one-shot HSE06 on r2SCAN+rVV10 orbitals and geometries run on self-supporting (101)-cut sheet of tetragonal anatase (I41/amd) TiO2 made up of 6 layers of cations, dopants in the middle layers: 1 Zr for Ti in a bare 2×1 cell of 39 Å² (remark: not checked against measurements) finished: solution energy (taking up monoclinic ZrO2 and giving off rutile TiO2) = 0.545 eV per Zr
one-shot HSE06 on r2SCAN+rVV10 orbitals and geometries run on a free-standing (001) film of 6 cation layers cut from monoclinic (P21/c) HfO2, 2×1 cell, bare, doped with 1 Zr for Hf per 53 Å² cell, dopants in the second cation layer (remark: not checked against measurements) finished: solution energy (taking up monoclinic ZrO2 and giving off monoclinic HfO2) = -0.010 eV per Zr